Calculated properties

Q: What does LAK + Landauer transport give for the Σ53 (950)[001] symmetric tilt grain boundary in fcc Al (remark: the same calculation in r2SCAN missed its lab check)?
A: The specific resistance is 0.418 fΩ m², the mean electron reflection probability is 36.5 % and the Landauer conductance per area is 0.8730 ×10¹⁵ S/m².

Task: estimate the PBEsol + Landauer transport result for the Al-terminated θ-CuAl2(110) / 4 atomic planes of bcc Mo(110) / Al-terminated θ-CuAl2(110) junction (written from the bottom layer up, lattice-matched with 5:15:5 surface cells, strains up to 3.6%, close-packed rows misoriented by 2° at the lower interface and 2° at the upper) (remark: the same calculation in r2SCAN missed its lab check on sharp joins of pure metals; an idealized interface; may not be converged).
Answer: specific resistance 1.61 fΩ m², mean electron reflection probability 59.5 % and Landauer conductance per area 0.3688 ×10¹⁵ S/m²

Q: What does LAK + Landauer transport give for the Σ19 (532)[-111] symmetric tilt grain boundary in bcc W (remark: the same calculation in r2SCAN missed its lab check)?
A: The specific resistance is 1.34 fΩ m², the mean electron reflection probability is 49.4 % and the Landauer conductance per area is 0.3691 ×10¹⁵ S/m².

Task: estimate the r²SCAN + Landauer transport result for the Si-terminated fluorite CoSi2(111) / 4 atomic planes of bcc W(110) / Si-terminated fluorite CoSi2(111) junction (listed from the bottom up, matched at 8:15:8 surface cells, strained by up to 3.4%, each crystal's close-packed rows turned from the last one's by 5° then 5°, the two leads aligned) (remark: this method missed its lab check on sharp joins of pure metals; an idealized interface).
Answer: specific resistance 3.26 fΩ m², mean electron reflection probability 72.6 % and Landauer conductance per area 0.2229 ×10¹⁵ S/m²

Q: What does LAK + Landauer transport give for the fcc Rh(111) / 7.1 C atoms per nm² / fcc Rh(111) junction (listed from the bottom up, close-packed rows parallel, the two leads twinned) (remark: the same calculation in r2SCAN missed its lab check on sharp joins of pure metals; an idealized interface)?
A: The specific resistance is 0.384 fΩ m², the mean electron reflection probability is 46.0 % and the Landauer conductance per area is 1.197 ×10¹⁵ S/m².

Task: estimate the PBEsol+SOC + Landauer transport result for the Ir/O/Ir sandwich with fcc (111) leads and an O coverage of 6.9 atoms/nm² (lower layer first, close-packed directions parallel, aligned electrodes) (remark: the same calculation in r2SCAN missed its lab check on sharp joins of pure metals; an idealized interface).
Answer: specific resistance 0.372 fΩ m², mean electron reflection probability 40.2 % and Landauer conductance per area 1.082 ×10¹⁵ S/m²

Task: estimate the PBEsol + Landauer transport result for the (30-31) twinning boundary in the WC-type phase of MoP (remark: the same calculation in r2SCAN missed its lab check on pure metals' clean boundaries).
Answer: specific resistance 2.80 fΩ m², mean electron reflection probability 64.0 % and Landauer conductance per area 0.2286 ×10¹⁵ S/m²

Task: estimate the PBEsol+SOC + Landauer transport result for the bcc W/CsCl-type NiAl interface with contact planes W(110)//NiAl(110) (sequence from the lowest layer up, 6:4 near-coincidence of surface cells, strains within 2.2%, 16° rotation between one crystal's close-packed rows and the next's) (remark: the same calculation in r2SCAN missed its lab check on sharp joins of pure metals; an idealized interface).
Answer: specific resistance 2.71 fΩ m², mean electron reflection probability (incident from the lower W) 64.2 %, mean electron reflection probability (incident from the upper NiAl) 75.6 % and Landauer conductance per area 0.2578 ×10¹⁵ S/m²

Q: What does LAK + Landauer transport give for the Σ11 (113)[1-10] symmetric tilt grain boundary in rock-salt HfN (remark: the same calculation in r2SCAN missed its lab check on pure metals' clean boundaries)?
A: The specific resistance is 5.44 fΩ m², the mean electron reflection probability is 85.9 % and the Landauer conductance per area is 0.1578 ×10¹⁵ S/m².

Q: What does PBEsol + Landauer transport give for the asymmetric 50.1° grain boundary (2 -3 0)/(-2 8 -7) (Σ39) in fluorite NiSi2 (remark: the same calculation in r2SCAN missed its lab check on pure metals' clean boundaries; a lower structure may exist; may depend on the cell's size; may not be converged)?
A: The specific resistance is 3.19 fΩ m², the mean electron reflection probability (incident from the (2 -3 0) grain) is 64.8 %, the mean electron reflection probability (incident from the (-2 8 -7) grain) is 65.3 % and the Landauer conductance per area is 0.2039 ×10¹⁵ S/m².

Q: What does PBEsol + Landauer transport give for the Σ31 (651)[-111] symmetric tilt grain boundary in CsCl-type RhAl (remark: the same calculation in r2SCAN missed its lab check on pure metals' clean boundaries)?
A: The specific resistance is 2.73 fΩ m², the mean electron reflection probability is 53.8 % and the Landauer conductance per area is 0.1970 ×10¹⁵ S/m².

Q: What does LAK + Landauer transport give for the a fault with a vector of about [0 -0.5 0.33], which began as the Mo-rich antiphase boundary on (0 0 1) with displacement vector 1/3[0 0 1] in C11b MoSi2 (remark: the same calculation in r2SCAN missed its lab check on pure metals' clean boundaries; it slid to another displacement vector as it relaxed; sensitive to the cell, as the crystal has few channels)?
A: The specific resistance is 23.9 fΩ m², the mean electron reflection probability is 71.1 % and the Landauer conductance per area is 0.02979 ×10¹⁵ S/m².

Task: estimate the LDA + Landauer transport result for the (20-21)[1-210] symmetric tilt grain boundary in hcp Ti (remark: the same calculation in r2SCAN missed its lab check; the boundary changed form in its last relaxation; its magnetic state is unsure).
Answer: specific resistance 1.82 fΩ m², mean electron reflection probability 53.7 % and Landauer conductance per area 0.2942 ×10¹⁵ S/m²

Q: What does PBEsol + Landauer transport give for the (331) twin in C54-type TiSi2 (cell setting with a < b < c) (remark: the same calculation in r2SCAN missed its lab check on pure metals' clean boundaries)?
A: The specific resistance is 1.90 fΩ m², the mean electron reflection probability is 55.3 % and the Landauer conductance per area is 0.2911 ×10¹⁵ S/m².

Q: What does PBEsol+SOC + Landauer transport give for the fcc Ir(111) / melt-quenched TiN (≈ 10 Å) / fcc Ir(111) trilayer (lowest-energy configuration among 3 small samples, ordered bottom → top, parallel close-packed directions, leads aligned to each other) (remark: the same calculation in r2SCAN missed its lab check on sharp joins of pure metals; a learned potential made the glass; the film is partly ordered)?
A: The specific resistance is 4.52 fΩ m², the mean electron reflection probability is 89.1 % and the Landauer conductance per area is 0.1970 ×10¹⁵ S/m².

Q: What does LAK + Landauer transport give for the fcc Cu/FeB-type HfSi interface with (111)/(010) orientation (sequence from the lowest layer up, 12:2 near-coincidence of surface cells, strains within 2.3%, 1° rotation between one crystal's close-packed rows and the next's) (remark: the same calculation in r2SCAN missed its lab check on sharp joins of pure metals; an idealized interface)?
A: The specific resistance is 4.36 fΩ m², the mean electron reflection probability (incident from the lower Cu) is 86.4 %, the mean electron reflection probability (incident from the upper HfSi) is 45.1 % and the Landauer conductance per area is 0.1507 ×10¹⁵ S/m².